Calculated properties

1. BaPbW2O8 (I-4m2): DFT (PBEsol) (remark: doubtful) hole effective mass mh* harmonically averaged over directions 1.627 m_0
2. ordered ZnS₀.₄Se₀.₂Te₀.₄ (I-4m2): Stillinger-Weber (force field) VRH shear modulus G 33.14 GPa, Young's modulus E in the Hill approximation 88.11 GPa, elastic tensor component C11 153.8 GPa, elastic tensor component C12 56.78 GPa, elastic tensor component C13 65.48 GPa, elastic tensor component C33 102.5 GPa
3. BaCaOS (P6₃mc): r2SCAN meta-GGA εs 9.5
4. Cd₂Pb₃S₃Se₂ (Imm2): PET-OMAD-S (machine-learned potential) (remark: without LO-TO splitting) highest phonon wavenumber at q = 0 (without LO–TO splitting) 247 cm-1
5. In2SbGaAlAs5 (Cm), +3% uniaxial strain along [001]: r2SCAN meta-GGA volume 27.0 Å^3/atom
6. ordered YOBr₀.₅I₀.₅ (P4mm): vdW-DF-cx calculated band gap Eg 3.50 eV
7. MoSi2-type Au2Al (I4/mmm): DFT (PBEsol) DOS within ~0.2 eV of EF 0.238 states/eV per atom, Fermi-surface average of vF 11.53 10⁵ m/s
8. Pb₃SSe₂ (P-3m1): DFT (PBEsol) enthalpy of formation -0.54 eV per atom
9. Mn₂CoAl₃ (P4/mmm): MACE-MPA-0 (machine-learned potential) VRH shear modulus G 83.78 GPa, Young's modulus E in the Hill approximation 209.1 GPa, elastic tensor component C11 255.9 GPa, elastic tensor component C12 71.77 GPa, elastic tensor component C13 112.2 GPa, elastic tensor component C33 158.2 GPa
10. TiTa₄Mo (C2/m), ε_[100] = -0.75%, uniaxial: r2SCAN meta-GGA unit-cell parameter a 10.21 Å, lattice constant b 3.237 Å, length of lattice vector c 6.637 Å, crystal density 13.82 g/cm^3, average distance from each atom to its closest neighbor 2.773 Å, distance from molybdenum to the closest atom in its first coordination shell 2.722 Å
11. Ga3BP4 (R3m), +2% uniaxial strain along [0001], other dimensions held: r2SCAN meta-GGA (remark: without LO-TO splitting) highest phonon wavenumber at q = 0 (without LO–TO splitting) 700 cm-1
12. CaC2-type yttrium dicarbide: HSE03 calculated band gap Eg 0.00 eV [experiment: band gap 0 eV (CaC2 type (C11a), body-centred tetragonal, a metal, no gap)]
13. ScNb₂Mn₃ (P4/mmm), P = 2 GPa: PBEsol+DMFT (remark: doubtful: the result may owe much to the strain of another method's geometry) largest persistent d-electron local moment in the paramagnet 0.888 μB, largest instantaneous d-shell moment m_inst 2.175 μB, mass enhancement factor 1.636
14. AlHf₄N₄ (I4/m), P = 16 GPa: r2SCAN+SOC calculated band gap Eg 0.00 eV
15. Al₂SiO (I-42d): r2SCAN meta-GGA volume 15.5 Å^3/atom
16. cristobalite-type BAsO4 (I-4), +2.4% biaxial strain in the (110) plane: r2SCAN meta-GGA (remark: without LO-TO splitting) highest phonon wavenumber at q = 0 (without LO–TO splitting) 981 cm-1
17. RbCu4S3 (P4/mmm): HSE06 hybrid DFT (remark: doubtful: the average over energy may be far from the value at the Fermi level itself, and can even change the other way) DOS within ~0.2 eV of EF 0.362 states/eV per atom
18. Eu2NiPdZn2Al4 (Amm2): DFT (PBEsol) avg. distance from Pd to its 5 NNs 2.497 Å
19. cubic boron monoarsenide, ε_[001] = -1.5%, uniaxial: r2SCAN meta-GGA E_strained − E_unstrained 2.547 meV atom⁻¹, uniaxial normal stress (compression negative) -3.955 GPa
20. LaAuZn₂Al (Imm2): DFT (PBEsol) bulk elastic modulus 90 GPa
21. In₅NSb₄ (I-4): optPBE-vdW enthalpy of formation 0.00 eV per atom
22. MgRh₂In (Fm-3m): r2SCAN+SOC (remark: doubtful) Fermi-surface average of vF 7.220 10⁵ m/s
23. CuGaSn (P4/nmm): r2SCAN+SOC volume 19.0 Å^3/atom
24. Rb₂CsTeH (P4/mmm): PET-OMat-S (machine-learned potential) (remark: without LO-TO splitting) highest phonon wavenumber at q = 0 (without LO–TO splitting) 629 cm-1